Calculated properties

When the gas-phase dissociative ionization e⁻ + TeCl(OEt) → TeCl⁺ + OEt + 2 e⁻ is calculated with PBE0-D3(BJ)//ωB97X-D3(BJ) (remark: not checked against measurements; a structure keeps a stray imaginary mode), the reaction threshold energy from thermochemistry at 0 K is 10.90 eV.
We ran PBE0-D3(BJ)//ωB97X-D3(BJ) on the gas-phase dissociative ionization e⁻ + SiHCl3 → SiCl3⁺ + H + 2 e⁻ (remark: not checked against measurements) and found that its reaction threshold energy from thermochemistry at 0 K is 11.64 eV.
When the gas-phase ion-pair formation e⁻ + iPrCpH → iPrCp⁺ (rearranged) + H⁻ + e⁻ (parent molecule: 1-isopropylcyclopentadiene) is calculated with CCSD(T)//ωB97X-D3(BJ) (remark: not checked against measurements), the reaction threshold energy from thermochemistry at 0 K is 9.86 eV.
We ran B2GP-PLYP-D3(BJ)//ωB97X-D3(BJ) on the gas-phase dissociative ionization e⁻ + GeF4(NMe3) → GeF4⁺ + NMe3 + 2 e⁻ (remark: not checked against measurements) and found that its reaction threshold energy from thermochemistry at 0 K is 15.94 eV.
When the gas-phase ion-pair formation e⁻ + CoOF → CoF⁺ + O⁻ + e⁻ is calculated with r²SCAN-D4//ωB97X-D3(BJ) (remark: not checked against measurements), the reaction threshold energy from thermochemistry at 0 K is 12.32 eV.
When the gas-phase dissociative ionization e⁻ + MnMe(CO)3 → Mn(CO)3 + CH3⁺ + 2 e⁻ is calculated with PBE0-D3(BJ)//ωB97X-D3(BJ) (remark: not checked against measurements; a ground state's spin is unsure), the reaction threshold energy from thermochemistry at 0 K is 11.85 eV.
When the gas-phase dissociative electron attachment e⁻ + PdH(acac) → PdH + acac⁻ (acac: acetylacetonato) is calculated with PBE0-D3(BJ)//ωB97X-D3(BJ) (remark: not checked against measurements), the reaction threshold energy from thermochemistry at 0 K is -0.22 eV.
When the dissociation of an isolated SeOCl₂ molecule into SeCl₂ and O⁻ upon capture of a free electron is calculated with r²SCAN-D4//ωB97X-D3(BJ) (remark: not checked against measurements), the reaction threshold energy from thermochemistry at 0 K is 2.48 eV.
When the gas-phase dissociative electron attachment e⁻ + CoCp(C2H4)2 → Co(C2H4)2 + Cp⁻ is calculated with ωB97M-V//ωB97X-D3(BJ) (remark: not checked against measurements; the double hybrid and the other functionals disagree; spin-contaminated), the reaction threshold energy from thermochemistry at 0 K is 0.95 eV.
When the gas-phase ion-pair formation e⁻ + AlH(SMe) → AlH⁺ + SMe⁻ + e⁻ is calculated with CCSD(T)//ωB97X-D3(BJ) (remark: not checked against measurements), the reaction threshold energy from thermochemistry at 0 K is 8.84 eV.
We ran ωB97M-V//ωB97X-D3(BJ) on the gas-phase dissociative ionization e⁻ + In(EtCp)Me2 → InMe2 + EtCp⁺ + 2 e⁻ (remark: not checked against measurements; a ground state's spin is unsure) and found that its reaction threshold energy from thermochemistry at 0 K is 10.47 eV.
When the gas-phase dissociative ionization e⁻ + AuMe(NH3) → AuMe + NH3⁺ + 2 e⁻ is calculated with CCSD(T)//ωB97X-D3(BJ) (remark: not checked against measurements), the reaction threshold energy from thermochemistry at 0 K is 11.37 eV.